Calculated properties

r2SCAN ΔSCF predicts that In on Ga's site next to interstitial Be in wurtzite GaN [P63mc] (charge +2, atom: Be with 3 N at 1.63 to 1.67 Å and 5 Ga at 2.24 to 2.57 Å, part of the defect) (remark: such values missed their lab check, which had only other elements; functionals differ on Be's initial-state shifts) has an initial-state term of ΔE_B(Be 1s) (reference: Be on the Ga site, defect charge -1) of 2.57 eV and a final-state screening term in ΔE_B(Be 1s) relative to Be_Ga(q = -1) of 0.00 eV.
r2SCAN+rVV10//rev-vdW-DF2 gives HCOOH* → HCOO* + H* on ethylbenzene-precovered Mo(321) (1.2 molecules/nm²) (1.67 nm² cell, PhEt: ethylbenzene) (remark: the same calculation in rev-vdW-DF2 missed its lab check on clean surfaces' barriers; any barrier to entering the layer is left out) a TS energy vs. gas-phase reactant of -1.57 eV.
binary-encounter-Bethe (BEB) theory on G0W0 levels//ωB97X-D3(BJ) predicts that gaseous Mo(NtBu)2Cl (name: bis(tert-butylimido)chloromolybdenum) (remark: not checked against measurements) has a peak value of the total electron ionisation cross-section Q_ion of 36.5 Å² and an incident electron energy at maximum ionization cross section of 72 eV.
r2SCAN+rVV10//rev-vdW-DF2 gives the reaction Al(iPr-amd)(CH3)2* → Al(CH3)2* + iPr-amd* on Al/Cu-terminated η2-CuAl(001) (axes b < c < a) (iPr-amd: N,N'-diisopropylacetamidinate) (remark: this method puts whole depositions too far uphill) a surface reaction energy ΔE, each adsorbate in its own cell of -0.52 eV.
LAK ΔSCF on r2SCAN geometries predicts that the nearest metal to an H on metal at an O vacancy holding two H (charge +2) in amorphous 3:1:1 indium-gallium-zinc oxide (remark: not checked against measurements; a learned potential made the glass; without the cell's charged background, about 0.2 eV higher per unit of positive charge) has a site-averaged In 3d CLS (4 In sites, site BE minus mean In BE in the defect-free film) of 0.18 eV, an In 3d BE shift vs. the defect-free film's In mean (lowest of 4 In sites) of -0.04 eV and a highest In 3d core-level shift among 4 In sites, relative to the mean In 3d binding energy of the defect-free film of 0.53 eV.
PBE0-D3(BJ) on r2SCAN+rVV10 geometries gives the reaction Si-C + HBr → Si-Br + H-C of one molecule with one Si-C bond in Si42C10O64 model of amorphous silicon oxycarbide containing 9 at.% carbon and no hydrogen (for cleavage of one typical Si–C bond of length 1.85 Å, Si center bound to 3 O and 1 C, departing C bound to 4 Si, angles at C of 106°, 114° and 122° to the bond) (remark: barely checked against measurements; the glass is a bond-switching model; probably about 0.2 eV too low, to judge by coupled cluster on molecules; the highest of 3 saddles; a higher saddle may lie on the way; the search may have missed a lower form) an energy of the transition state with respect to the separated reactants (free molecule and glass) of 2.59 eV and a ΔE‡ relative to the molecule's lowest minimum beside the bond of 3.06 eV.
r2SCAN predicts that an In atom (bonded to 5 O; 3.36 Å from the defect) at interstitial H (charge -1; as a hydroxyl; nearest metals Zn at 2.5 Å, In at 2.7 Å, In at 2.8 Å, In at 3.0 Å and Zn at 3.1 Å) in amorphous 2:1:2 indium-gallium-zinc oxide (remark: not checked against measurements; a learned potential made the glass; metals trap two of the electrons, and in HSE06 such forms are almost never as stable as charge +1; includes a lasting rearrangement of the glass; without the cell's charged background, about 0.2 eV higher per unit of positive charge; with the core hole its sign may differ) has an initial-state In 1s core-level binding energy shift relative to the In average in the defect-free film of -0.17 eV and an initial-state chemical shift of the In 1s XPS binding energy from the same atom's defect-free value of 0.05 eV.
DD-RSH-CAM predicts that a Cl interstitial in Si2CN4 [Aea2, orthorhombic] (remark: this charge state isn't settled) has a Cl–C nearest-neighbour bond length for charge -3 of 1.85 Å.
rev-vdW-DF2 gives the reaction SiH3N(CH3)2* → SiH2N(CH3)2* + H* on Si-terminated CoSi2(111) precovered with 0.7 iPr-dad per nm² (1.49 nm² cell, iPr-dad: 1,4-diisopropyl-1,4-diazabutadiene) (remark: this method missed its lab check on clean surfaces' barriers; the clean surface was searched harder than the layer; the saddle is mainly another motion than the bond's breaking; the clean surface's cell may differ in width; the clean surface's value is doubtful) a transition-state energy relative to that on the clean surface, both referenced to the gas phase of 0.17 eV.
HSE06 predicts that the Ga–Sc complex (Ga_Mg–Sc_Mg) in periclase (MgO) (charge +1, spin 1/2, about C2v symmetry, nucleus: O with 5 Mg at 2.07 to 2.13 Å and 1 Ga at 2.17 Å, 2.17 Å from the atom with the most spin, mean of 2 alike) (remark: this charge is never the stable one) has a ¹⁷O A-tensor eigenvalue of smallest magnitude of -107 MHz, a ¹⁷O principal hyperfine coupling constant (middle by magnitude) of -107 MHz, a ¹⁷O HFC principal value A_ii (greatest in magnitude) of -143 MHz and an A_iso^core(¹⁷O) of 7.72 MHz.
DD-PBE0 gives interstitial H in amorphous In-Ti oxide (In:Ti = 5:1) (155-atom sample no. 6) (remark: a learned potential made the glass; the activation energy is too high, to judge by measurements on In-Ga-Zn oxides) an activation energy for long-range migration out of the deepest trap site, charge +1 of 1.42 eV.
ωB97X-D3(BJ) predicts that the gas-phase reaction ReF6 + HCl → ReClF5 + HF has a r(Re–F) of the reacting bond in the first reactant of 1.82 Å, a Re–F Mayer bond order in the first reactant (reacting bond) of 1.07, a Hirshfeld charge of Re in the first reactant of 0.92 e, a reacting H-Cl bond distance in reactant 2 of 1.28 Å and a Mayer bond order in reactant 2 of the H–Cl bond involved in the reaction of 0.99.
optB86b-vdW on r2SCAN geometries predicts that vanadium on the Si site in Ni3Si [Pm-3m, cubic] (remark: not checked against measurements) has a solution energy of V relative to bulk V and bulk Si of 0.86 eV.
r2SCAN ΔSCF on r2SCAN+rVV10 geometries predicts that an As atom (bonded to 3 H, and to Zr of the surface) of intact adsorbed AsH3 on bare monoclinic ZrO2(-111) (coverage 0.75 per nm²) (remark: not checked against measurements) has an As 3d5/2 binding energy shift relative to As bonded to 3 H in gas-phase AsH3 of -0.54 eV, an initial-state term of ΔE_B(As 3d5/2) relative to As attached to 3 H in AsH3 gas of 0.95 eV and an As 3d5/2 final-state shift (screening part only) vs. As bonded to 3 H in AsH3(g) of -1.49 eV.
r2SCAN gives an extra Ar atom in amorphous MoN (in one cell, at the highest saddle of the easiest endless path, with nearby atoms Mo 2.30, N 2.39, N 2.42, Mo 2.50, N 2.51 Å away, without zero-point energy) (remark: not checked against measurements; a saddle's energy may be too low, if the glass itself settled; for H in metallic glasses such barriers are mostly above the measured ones; a learned potential made the glass) an activation energy for permeation per atom, referenced to gaseous Ar of 7.82 eV.
optB88-vdW//rev-vdW-DF2 predicts that SiH2Cl2(ad) → SiHCl2(ad) + H(ad) on Ni-terminated δ-Ni2Si(100) (axis lengths b < a < c) with Ni precoverage 22.9 nm⁻² (surface cell area 1.05 nm²) (remark: the same calculation in rev-vdW-DF2 missed its lab check on clean surfaces' barriers; the saddle is mainly another motion than the bond's breaking) has a reverse reaction barrier with respect to separately adsorbed products of 1.82 eV and a TS energy vs. gas-phase reactant of -0.96 eV.